First-principles data

Hf$_3$NbCu$_4$ [P4/mmm, tetragonal] by PBEsol => electronic density of states near the Fermi level (within about 0.2 eV) 1.129 states/eV per atom, degree of spin polarisation around E$_F$ 1.08 %
CdO [Pm-3m, cubic], at 12 gigapascals by r2SCAN+D3(BJ) => electronic density of states near the Fermi level (within about 0.2 eV) 0.188 states/eV per atom, mean Fermi speed 1.587 10⁵ m/s
TiZnGa [P6$_3$/mmc, hexagonal] by PBEsol => electronic density of states near the Fermi level (within about 0.2 eV) 0.469 states/eV per atom, arithmetic mean of the Voigt and Reuss shear moduli 87.25 GPa, Young's modulus E in the Hill approximation 212.3 GPa, stiffness matrix element C11 248.6 GPa, stiffness matrix element C12 80.79 GPa, stiffness matrix element C13 67.03 GPa
MoSe$_2$ [P4$_2$/mnm, tetragonal] by HSE06 => electronic density of states near the Fermi level (within about 0.2 eV) 0.475 states/eV per atom
GaCoF$_6$ [R-3, rhombohedral], -1.5% axial strain in the [0001] direction by r2SCAN (remark: doubtful: the run may have ended in a false, metastable or unconverged electronic or spin state) => electronic density of states near the Fermi level (within about 0.2 eV) 0.648 states/eV per atom
Mo$_2$Al$_3$ [I4/mmm, tetragonal], (001) plane strained biaxially by +1.2% by HSE06 => electronic density of states near the Fermi level (within about 0.2 eV) 0.289 states/eV per atom, strain energy per atom 4.217 meV per atom, mean in-plane stress (negative in compression) 3.573 GPa
Si$_2$Te [Cmcm, orthorhombic] by rVV10 => electronic density of states near the Fermi level (within about 0.2 eV) 0.180 states/eV per atom
EuOBr [P4/nmm, tetragonal], +1.6% axial strain in the [001] direction by rev-vdW-DF2 => electronic density of states near the Fermi level (within about 0.2 eV) 1.821 states/eV per atom, degree of spin polarisation around E$_F$ 100 %, largest local spin magnetic moment μ$_{spin}$ 6.087 Bohr magnetons, strain energy per atom -0.065 meV per atom, stress along the uniaxial loading direction (positive for tension) 0.134 GPa